Simulation summary

bare TiN(100) slab, inhibitor layer of 1,3-dimethylimidazol-2-ylidene (bound by IMe → C5H7N2* + ½ H2), surface cell area 1.78 nm² by r2SCAN+rVV10 (remark: this method missed its lab check on layers' densities and losses) → reaction energy per added molecule (from 0 to 0.6 per nm²) -1.47 eV, reaction energy per added molecule (from 0.6 to 1.1 per nm²) -1.61 eV, reaction energy per added molecule (from 1.1 to 1.7 per nm²) -1.61 eV, reaction energy per added molecule (from 1.7 to 2.2 per nm²) -1.65 eV, reaction energy per added molecule (from 2.2 to 2.8 per nm²) -1.64 eV, reaction energy per added molecule (from 2.8 to 3.4 per nm²) -1.45 eV
bare Cu(100) substrate, ordered monolayer of the phosphonic acid C8H19O3P (R-PO(OH)2 → RPO3H* + ½ H2, R = octyl) by BEEF-vdW on rev-vdW-DF2 geometries (remark: not checked against measurements; a small difference, which magnifies errors) → reaction energy per added molecule (on going from 3.94 to 4.51 per nm², negative if favourable) -2.6 eV
(001) face of bare monoclinic HfO2, ordered monolayer of the carboxylic acid C9H18O2 (R-COOH → RCOO* + H*, R = octyl, H* on a surface anion) by optB88-vdW on rev-vdW-DF2 geometries (remark: not checked against measurements; a small difference, which magnifies errors; at one density or more, includes a rearrangement of the surface) → reaction energy per added molecule (on going from 2.53 to 3.79 per nm², negative if favourable) -2.9 eV
hydroxylated α-Al2O3(0001) slab with 15.3 bridging OH per nm² of surface, ordered monolayer of the aminosilane C22H49NSi (O-H* + R-SiMe2(NMe2) → O-SiMe2R* + HNMe2, R = octadecyl) by rev-vdW-DF2 (remark: not checked against measurements; a small difference, which magnifies errors) → reaction energy per added molecule (on going from 2.04 to 2.56 per nm², negative if favourable) -1.9 eV, reaction energy per added molecule (on going from 2.56 to 3.41 per nm², negative if favourable) 1.9 eV
bare W(110), inhibitor layer of butanethiol (bound by BuSH → C4H9* + S* + ½ H2), 1.48 nm² cell by r2SCAN+rVV10 (remark: this method missed its lab check on layers' densities and losses; the first product reacted further; this form may be reached only by further steps) → reaction energy per added molecule (from 0 to 0.7 per nm²) -4.52 eV, reaction energy per added molecule (from 0.7 to 1.3 per nm²) -4.72 eV, reaction energy per added molecule (from 1.3 to 2 per nm²) -4.53 eV, reaction energy per added molecule (from 2 to 2.7 per nm²) -3.91 eV, reaction energy per added molecule (from 2.7 to 3.4 per nm²) -2.60 eV
clean molybdenum (110) surface, inhibitor layer of hexafluoroacetylacetone (enol) (bound by Hhfac → C5HO2F6* + ½ H2), surface cell area 1.54 nm² by optB88-vdW//r2SCAN+rVV10 (remark: r2SCAN+rVV10 missed its lab check on layers' densities and losses) → reaction energy per added molecule (from 0 to 0.7 per nm²) -3.94 eV, reaction energy per added molecule (from 0.7 to 1.3 per nm²) -3.97 eV, reaction energy per added molecule (from 1.3 to 2 per nm²) -3.54 eV, reaction energy per added molecule (from 2 to 2.6 per nm²) -2.66 eV, reaction energy per added molecule (from 2.6 to 3.3 per nm²) 1.68 eV
(-111) face of bare monoclinic ZrO2, ordered monolayer of the carboxylic acid C7H6O2 (R-COOH → RCOO* + H*, R = phenyl, H* on a surface anion) by r2SCAN+rVV10 on rev-vdW-DF2 geometries (remark: not checked against measurements; a small difference, which magnifies errors) → reaction energy per added molecule (on going from 2.25 to 4.51 per nm², negative if favourable) -2.0 eV
bare Ru(0001) substrate, ordered monolayer of the thiol C6H6S (R-SH → RS* + ½ H2, R = phenyl) by BEEF-vdW on rev-vdW-DF2 geometries (remark: not checked against measurements; a small difference, which magnifies errors) → reaction energy per added molecule (on going from 3.17 to 3.97 per nm², negative if favourable) -3.4 eV, reaction energy per added molecule (on going from 3.97 to 4.54 per nm², negative if favourable) -1.2 eV
(0001) face of α-quartz (SiO2) carrying 9.7 geminal silanol groups per square nanometre, ordered monolayer of the aminosilane C16H34F3NSi (O-H* + R-SiMe2(NMe2) → O-SiMe2R* + HNMe2, R = 12,12,12-trifluorododecyl) by rev-vdW-DF2 (remark: not checked against measurements; a small difference, which magnifies errors) → reaction energy per added molecule (on going from 1.95 to 2.44 per nm², negative if favourable) -1.2 eV, reaction energy per added molecule (on going from 2.44 to 3.25 per nm², negative if favourable) -0.1 eV
bare Ag(111), ordered monolayer of the carboxylic acid C5H10O2 (R-COOH → RCOO* + ½ H2, R = butyl) by optB88-vdW on rev-vdW-DF2 geometries (remark: not checked against measurements; a small difference, which magnifies errors) → reaction energy per added molecule (on going from 3.97 to 4.63 per nm², negative if favourable) -0.2 eV, reaction energy per added molecule (on going from 4.63 to 5.56 per nm², negative if favourable) -1.3 eV
bare Ta(110) substrate, ordered monolayer of the phosphonic acid C12H27O3P (R-PO(OH)2 → RPO3* + H2, R = dodecyl) by r2SCAN+rVV10 on rev-vdW-DF2 geometries (remark: not checked against measurements; a small difference, which magnifies errors) → reaction energy per added molecule (on going from 3.72 to 4.35 per nm², negative if favourable) -3.3 eV, reaction energy per added molecule (on going from 4.35 to 5.21 per nm², negative if favourable) -4.1 eV
clean platinum (111) surface, inhibitor layer of butanal (bound by butanal → C4H7O* + ½ H2), surface cell area 1.67 nm² by r2SCAN+rVV10 (remark: this method missed its lab check on layers' densities and losses) → reaction energy per added molecule (from 4.2 to 4.8 per nm²) -1.19 eV, reaction energy per added molecule (from 4.8 to 5.4 per nm²) -0.71 eV, reaction energy per added molecule (from 5.4 to 6 per nm²) -0.29 eV
TiO2 (anatase, (101) surface, no adsorbates), ordered monolayer of the thiol C2H6S (R-SH → RS* + H*, R = ethyl, H* on a surface anion) by r2SCAN+rVV10 on rev-vdW-DF2 geometries (remark: not checked against measurements; a small difference, which magnifies errors; at one density or more, protons moved, so the layer isn't quite the equation's product) → reaction energy per added molecule (on going from 2.58 to 3.45 per nm², negative if favourable) -0.9 eV, reaction energy per added molecule (on going from 3.45 to 5.17 per nm², negative if favourable) -1.0 eV
a-Si3N4 slab terminated by NH2 (4.3 nm⁻²) and NH (4.3 nm⁻²), inhibitor layer of benzoic acid (bound by PhCOOH + NH2* → C7H5O2* + NH3), surface cell area 1.16 nm² by r2SCAN+rVV10 (remark: this method missed its lab check on layers' densities and losses; one patch of a glass that a learned potential made; the slab has a lower form) → reaction energy per added molecule (from 0 to 0.9 per nm²) -0.93 eV, reaction energy per added molecule (from 0.9 to 1.7 per nm²) -0.81 eV, reaction energy per added molecule (from 1.7 to 2.6 per nm²) -0.79 eV, reaction energy per added molecule (from 2.6 to 3.4 per nm²) -0.86 eV, reaction energy per added molecule (from 3.4 to 4.3 per nm²) -0.59 eV